DFT results

1. gaseous ScCl(OtBu), name: (tert-butoxo)chloroscandium: ωB97M-V//ωB97X-D3(BJ) (remark: not checked against measurements) adiabatic ionisation energy 6.19 eV
2. gaseous CrO2(OH)(OtBu), name: (tert-butoxo)(hydroxo)dioxochromium: ωB97M-V//ωB97X-D3(BJ) (remark: not checked against measurements; the double hybrid and the other functionals disagree; the ion is at best metastable) adiabatic ionisation energy 9.72 eV
3. gaseous Sn(allyl)Cl3, name: (allyl)trichlorotin: B2GP-PLYP-D3(BJ)//ωB97X-D3(BJ) (remark: not checked against measurements) adiabatic ionisation energy 9.05 eV
4. gaseous Cu(dmae), name: (2-dimethylaminoethoxo)copper: ωB97M-V//ωB97X-D3(BJ) (remark: not checked against measurements) adiabatic ionisation energy 7.10 eV
5. gaseous Hf(OMe)3(thf), name: trimethoxo(tetrahydrofuran)hafnium: ωB97M-V//ωB97X-D3(BJ) (remark: not checked against measurements) adiabatic ionisation energy 3.85 eV
6. gaseous CrO2H(NMe2), name: (dimethylamido)hydridodioxochromium: ωB97M-V//ωB97X-D3(BJ) (remark: not checked against measurements; unsure, as CCSD(T) disagrees; the double hybrid and the other functionals disagree; spin-contaminated) adiabatic ionization energy (rearranged cation) 6.57 eV